First-principles data

langbeinite-type thallium cadmium sulfate / GGA-PBE / lattice constant a: 10.605 Å; vs lab value: a = 10.385 Å (langbeinite)